Simulation summary

TaNbN in P-3m1 by r²SCAN → a-axis length 3.102 Å, unit cell dimension c 9.727 Å
SnGe₃ in I-42d, neutral H interstitial, Ge-rich limit, 32-atom supercell by HSE (remark: doubtful: it includes the strain energy of another functional's geometry) → formation enthalpy 1.64 eV
β-Ti₃Au by N12 → mean density of states in a window of roughly ±0.4 eV centred on EF 1.175 states/eV per atom
CdZn₆S₇ in C2, neutral Zn vacancy (site 3 of 3), 28 atoms per supercell, pure elements as reference by r²SCAN → formation enthalpy 4.64 eV
Mg4Rh8AlSi3 in Pm-3m by MACE-MPA-0 (machine-learned potential) → volume per atom 13.7 Å³/atom
MnNi5Al2 in I4/mmm by MACE-MPA-0 (machine-learned potential) → volume per atom 11.8 Å³/atom
Nb₂RhAl₃ in P6₃/mmc by r²SCAN → arithmetic mean of the Voigt and Reuss shear moduli 102.2 GPa, E_VRH 256.7 GPa, stiffness matrix element C11 305.5 GPa, stiffness matrix element C12 88.28 GPa, stiffness matrix element C13 123.6 GPa, stiffness matrix element C33 296.9 GPa
InTe in Fm-3m, Be substituting for In, 1 in 16 by r²SCAN+SOC → mean density of states in a window of roughly ±0.4 eV centred on EF 0.411 states/eV per atom
Ti₃Fe₂Ga in P4/mmm, (110)-oriented surface, 8.2-Å-thick slab by GGA-PBEsol → surface formation energy 2.15 J/m²
Sc₄HfZr₃Ir₄Co₄ in P-43m by PET-OMat-S (machine-learned potential) → E_form -0.70 eV per atom
zinc-blende BeSe in F-43m, Si substituting for Se, 1 in 27 by MS1 → total spin moment ms of the cell 1.997 Bohr magnetons, maximum site-projected spin moment 0.378 Bohr magnetons
Mn₃RuIn₄Sn₄ in P4 by GGA-PBEsol → mean density of states in a window of roughly ±0.4 eV centred on EF 0.585 states/eV per atom, spin polarisation near the Fermi level -18.91 %, maximum site-projected spin moment 2.855 Bohr magnetons, ΔH_mix relative to RuInSn (P4/mbm) and MnInSn (P4/mbm) -18.56 meV per atom